## R-3m SmSI(0001) on Pnnm RuP2(010)
r2SCAN+rVV10 with HSE06 band edges results
remark: 4f levels left out
valence offset (film less substrate): -0.49 eV
conduction offset (film less substrate): 1.64 eV